We ran r2SCAN on Y11Ni4In9 in Cmmm and found that its states at the Fermi level is 0.52 per eV per atom.
When Al₁₆Zn₁₃ in I-43m is calculated with r2SCAN (remark: metallic, and in good metals electrons carry most of the heat), the bulk over shear modulus is 3.30, the longitudinal sound speed is 4.97 km/s, the transverse sound speed is 2.31 km/s, the mean sound speed is 2.60 km/s, the Debye temperature is 308 K and the minimum lattice thermal conductivity is 0.84 W/(m K).
We ran HSE06 on C₁₀H₄Cl₄N₂O₂ in C2/c and found that its theoretical least direct gap is 3.70 eV and its theoretical band gap with spin-orbit coupling is 3.60 eV.
We ran r2SCAN on AsCeOSe₂ in P2₁/m and found that its electrons per atom (filled shells, Ce 5d) is 1.3, its band centre from the Fermi level (filled shells, Ce 5d) is -4.52 eV, its electrons per atom (filled shells, Ce 4f) is 1.1, its band centre from the Fermi level (filled shells, Ce 4f) is -0.76 eV, its electrons per atom (filled shells, As 4s) is 1.8 and its band centre from the Fermi level (filled shells, As 4s) is -11.23 eV.
We ran r²SCAN+rVV10 on CsCdBr2F in P4/mmm and found that its distance to the next valence band is 0.21 eV.
When InPdPt in P2₁/m is calculated with r2SCAN, the colour CIELAB (L*) is 79, the colour CIELAB (a*) is 1, the colour CIELAB (b*) is 7 and the colour CIELAB (C*) is 7.
We ran r²SCAN+U shifted to the HSE06 gap on MgFe2O5 in Cmcm and found that its refractive index at long wavelengths is 2.76, its electronic permittivity is 7.60, its refractive index at 589 nm is 2.40, its birefringence at long wavelengths is 0.588, its birefringence at 589 nm is 0.361 and its onset of direct absorption at 1 per μm is 1.44 eV.
When LaMgPd₄Sb₂ in R-3m is calculated with r2SCAN, the electrons per atom (filled shells, La 5d) is 2.1, the band centre from the Fermi level (filled shells, La 5d) is -2.36 eV, the electrons per atom (filled shells, La 4f) is 0.2, the band centre from the Fermi level (filled shells, La 4f) is -1.88 eV, the electrons per atom (filled shells, Pd 4d) is 9.5 and the band centre from the Fermi level (filled shells, Pd 4d) is -3.19 eV.